| formula | space group | functional | remark | result |
|---|---|---|---|---|
| strontium hexagallate | P63mc, no. 186 | r2SCAN | - | Bader volume averaged over Sr sites 16.6 Å3; Bader volume averaged over Ga sites 7.3 Å3; Bader volume averaged over O sites 12.0 Å3 |
| FrNdSe2 | R-3m, no. 166 | r2SCAN+rVV10 shifted to the HSE06 gap | 4f levels left out | threshold energy for direct absorption of 1 per micrometer 3.08 eV; calculated blueshift of the absorption onset from the bandgap 0.52 eV; threshold energy for direct absorption of 10 per micrometer 3.22 eV; α at 589 nm (direct transitions only) 0.00 per μm; η_max of an ideal 0.5 μm thick solar cell (direct transitions only) 2.9 % |
| LaZn2Al3 | P6/mmm | r2SCAN | - | magnitude of CQ(Zn) 10.8 MHz; highest pure quadrupole resonance frequency of zinc 3.25 MHz; electric field gradient Vzz at Al -0.64 ×10²¹ V/m²; ηQ(Al) 0.61; magnitude of CQ(Al) 2.27 MHz; highest pure quadrupole resonance frequency of aluminum 0.639 MHz |
| Ca3Al5 | P63/mmc, no. 194 | r2SCAN | - | Bader volume averaged over Ca sites 15.7 Å3; Bader volume averaged over Al sites 28.1 Å3 |
| La3Ni2Ru | P4/mmm, no. 123 | r2SCAN | - | 4d orbital population per Ru atom (occupied states) 7.4; occupied Ru 4d band center relative to the Fermi level -1.74 eV |
| Sc7BCl12 | R3, no. 146 | r2SCAN | - | mean net atomic charge of Sc from Bader analysis 1.69 e; mean net atomic charge of B from Bader analysis -2.52 e; mean net atomic charge of Cl from Bader analysis -0.77 e |
| Ba3Au4Ge4 | Immm | r2SCAN | - | smallest germanium–germanium separation d_min 2.51 Å; shortest Au–Ge bond length 2.62 Å; shortest Ba–Au bond length 3.45 Å |
| C8N2F4 | P212121, no. 19 | r2SCAN+rVV10 | - | energy spacing of the two uppermost valence bands 0.00 eV |